r2SCAN with spin–orbit coupling run on Sr2RhTaO6 [I4/m], electrons finished: 600 K Seebeck coefficient when doped to 1e+18 carriers per cubic centimeter = -636 μV/K, 600 K Seebeck coefficient when doped to 1e+19 carriers per cubic centimeter = -438 μV/K, 600 K Seebeck coefficient when doped to 1e+20 carriers per cubic centimeter = -245 μV/K, 600 K Seebeck coefficient when doped to 1e+21 carriers per cubic centimeter = -100 μV/K